DFT results

In2AuCa (Cmcm, orthorhombic), geometry optimized at the r²SCAN level, axis convention a < c < b by r²SCAN → ρλ along the a axis at constant λ 17.1 ×10⁻¹⁶ Ω m², ρ₀λ product along b (constant mean free path approximation) 23.8 ×10⁻¹⁶ Ω m², ρ₀λ product along c (constant mean free path approximation) 20.9 ×10⁻¹⁶ Ω m², constant-mean-free-path ρλ (harmonic mean over the three principal axes) 20.2 ×10⁻¹⁶ Ω m²
SnTiNi2 (Fm-3m, cubic), r2SCAN lattice parameters and atomic positions by PBEsol (remark: the lattice has imaginary phonons at 295 K in one or more functionals) → ρ₀λ product (constant mean free path approximation) 12.9 ×10⁻¹⁶ Ω m²
L21 AlNbNi2, r2SCAN lattice parameters and atomic positions by HSE06 (remark: the lattice has imaginary phonons at 295 K in one or more functionals) → ρ₀λ product (constant mean free path approximation) 13.7 ×10⁻¹⁶ Ω m²
KB6 (Pm-3m, cubic), r2SCAN lattice parameters and atomic positions by r²SCAN → ρ₀λ product (constant mean free path approximation) 17.5 ×10⁻¹⁶ Ω m²
CoCaSi (P4/nmm, tetragonal), r2SCAN lattice parameters and atomic positions by PBEsol (remark: without dispersion, so weakly bound layers or chains may lie too far apart) → ρλ along the a axis at constant λ 16.7 ×10⁻¹⁶ Ω m², ρ₀λ product along c (constant mean free path approximation) 13.4 ×10⁻¹⁶ Ω m², constant-mean-free-path ρλ (harmonic mean over the three principal axes) 15.5 ×10⁻¹⁶ Ω m²
Ga3Co (P4_2/mnm, tetragonal), r2SCAN lattice parameters and atomic positions by HSE06 → ρλ along the a axis at constant λ 36.7 ×10⁻¹⁶ Ω m², ρ₀λ product along c (constant mean free path approximation) 35.3 ×10⁻¹⁶ Ω m², constant-mean-free-path ρλ (harmonic mean over the three principal axes) 36.2 ×10⁻¹⁶ Ω m²
Al2PtLi (Fm-3m, cubic), r2SCAN lattice parameters and atomic positions by HSE06 → ρ₀λ product (constant mean free path approximation) 10.7 ×10⁻¹⁶ Ω m²
Ag3Sb (Pmmn), r2SCAN structure, axes a < c < b by LAK → ρλ along the a axis at constant λ 34.1 ×10⁻¹⁶ Ω m², ρ₀λ product along b (constant mean free path approximation) 48.6 ×10⁻¹⁶ Ω m², ρ₀λ product along c (constant mean free path approximation) 54.8 ×10⁻¹⁶ Ω m², constant-mean-free-path ρλ (harmonic mean over the three principal axes) 44.0 ×10⁻¹⁶ Ω m²
fcc Cu by r²SCAN (remark: not checked against measurements) → ρ₀λ product (constant mean free path approximation) 6.57 ×10⁻¹⁶ Ω m²
Ni4Ca4Ge3 (Cmcm, orthorhombic), r2SCAN-relaxed structure, a < b < c by r2SCAN with spin–orbit coupling → ρλ along the a axis at constant λ 11.1 ×10⁻¹⁶ Ω m², ρ₀λ product along b (constant mean free path approximation) 185 ×10⁻¹⁶ Ω m², ρ₀λ product along c (constant mean free path approximation) 23.2 ×10⁻¹⁶ Ω m², constant-mean-free-path ρλ (harmonic mean over the three principal axes) 21.7 ×10⁻¹⁶ Ω m²
hexagonal Pd2As, r2SCAN lattice parameters and atomic positions by HSE06 → ρλ along the a axis at constant λ 14.4 ×10⁻¹⁶ Ω m², ρ₀λ product along c (constant mean free path approximation) 16.1 ×10⁻¹⁶ Ω m², constant-mean-free-path ρλ (harmonic mean over the three principal axes) 14.9 ×10⁻¹⁶ Ω m²
Mg4BaSi3 (P4/mmm, tetragonal), r2SCAN lattice parameters and atomic positions by LAK (remark: its Fermi surface is small, so slight doping could change this greatly) → ρλ along the a axis at constant λ 189 ×10⁻¹⁶ Ω m², ρ₀λ product along c (constant mean free path approximation) 327 ×10⁻¹⁶ Ω m², constant-mean-free-path ρλ (harmonic mean over the three principal axes) 220 ×10⁻¹⁶ Ω m²